Computed values

- rhombohedral TaLaMg2O6 [R-3]: SevenNet-l3i5+D3(BJ) (machine-learned potential) incompressibility 146 GPa
- rhombohedral Ta2NbC2 [R-3m]: PBEsol incompressibility 280 GPa
- triclinic Ru2Ca5Sr3N8 [P1]: SevenNet-0 (machine-learned potential) incompressibility 44 GPa
- rhombohedral Ga2Sc2LaN5 [R-3m]: PET-OMAD-S (machine-learned potential) incompressibility 192 GPa
- Lu2ScCo3C6 [C2]: PBEsol incompressibility 193 GPa
- Cu2MnSiSe4 [I-42m]: PBEsol incompressibility 72 GPa
- trigonal Ru2HfSc2 [P-3m1]: MACE-MPA-0 (machine-learned potential) incompressibility 107 GPa
- monoclinic In2ScAlN4 [Cm]: PET-OMAD-S (machine-learned potential) incompressibility 196 GPa
- monoclinic Au2CS3 [P2_1/m]: rVV10 incompressibility 31 GPa
- cubic Li2ZrY [Fm-3m]: HISS incompressibility 44 GPa
- hexagonal Au2ScMg [P6_3/mmc]: PBEsol incompressibility 106 GPa
- rhombohedral SnNa2TeO6 [R-3]: CAM-B3LYP+SOC incompressibility 165 GPa
- cubic AlFeMnW [F-43m]: SevenNet-0 (machine-learned potential) incompressibility 246 GPa
- BaZn2GaGe [I-4m2]: PBEsol incompressibility 56 GPa
- monoclinic GaAgZr [C2/m]: PBEsol incompressibility 124 GPa
- LaPtSbO6 [P312]: MACE-MPA-0 (machine-learned potential) incompressibility 127 GPa
- rhombohedral YNa2CsCl6 [R3]: r2SCAN incompressibility 17 GPa
- monoclinic Sn3Ag6AuCu2 [C2/m]: PET-OMAD-S (machine-learned potential) incompressibility 96 GPa
- trigonal NbWS3Te [P3m1]: HSE06+D3(BJ) incompressibility 70 GPa
- orthorhombic Cu2Mg2AsP [Imma]: PBEsol incompressibility 91 GPa
- orthorhombic Sc3PS2 [Immm]: PBEsol incompressibility 106 GPa
- tetragonal In2CoSc3 [P4/mmm]: HSE06 incompressibility 79 GPa
- trigonal Pt9Mn2Hf [P-3m1]: PET-OMat-S (machine-learned potential) incompressibility 206 GPa
- tetragonal Pb3Si5 [I-42m]: HSE06 incompressibility 60 GPa